Simulation summary

Ba2SrY (Cmmm) was studied in rSCAN, where its density of states within about 0.2 eV of the Fermi energy equals 1.252 states/eV per atom and its average Fermi velocity equals 2.376 10⁵ m/s. Within LDA, Ba4MgSn (No. 123) is found to have a density of states within about 0.2 eV of the Fermi energy of 0.830 states/eV per atom. Within PBEsol, Au2GeS2Se2Sr (No. 5) (cell parameters taken from SrAg2GeS2Se2) is found to have a density of states within about 0.2 eV of the Fermi energy of 0.071 states/eV per atom. Within PBEsol, BaCaLi2Zn2 (No. 164) is found to have a density of states within about 0.2 eV of the Fermi energy of 0.809 states/eV per atom, a Hill-averaged shear modulus GH of 8.56 GPa, a polycrystalline Young's modulus (Hill) of 22.66 GPa, an elastic constant C11 of 39.80 GPa, an elastic constant C12 of 22.13 GPa and an elastic constant C13 of 12.84 GPa. Within HISS, Mo2NiRu (No. 25) is found to have a density of states within about 0.2 eV of the Fermi energy of 0.658 states/eV per atom and an average Fermi velocity of 4.556 10⁵ m/s. Within OFR2, FeMn (No. 187) is found to have a density of states within about 0.2 eV of the Fermi energy of 1.135 states/eV per atom and an average Fermi velocity of 3.520 10⁵ m/s. Within PBEsol, Co2P2Y (No. 139) ((100) in-plane biaxial strain of -1.6%) is found to have a density of states within about 0.2 eV of the Fermi energy of 0.480 states/eV per atom, a spin polarization around the Fermi energy of -0.90 %, a maximum spin magnetic moment on a single atom of 0.576 μB, a ΔE vs. the undeformed cell of 7.852 meV/atom and an average in-plane stress (tensile positive) of -6.092 GPa. C2TiV2 (No. 71) was studied in PBEsol, where its density of states within about 0.2 eV of the Fermi energy equals 0.394 states/eV per atom, its Hill-averaged shear modulus GH equals 149.4 GPa, its polycrystalline Young's modulus (Hill) equals 364.7 GPa, its Drude plasma energy ħω_p averaged over directions equals 3.595 eV, its product of resistivity and electron mean free path, averaged over directions equals 15.27 10⁻¹⁶ Ω m² and its polycrystalline Poisson's ratio ν (Hill average) equals 0.221.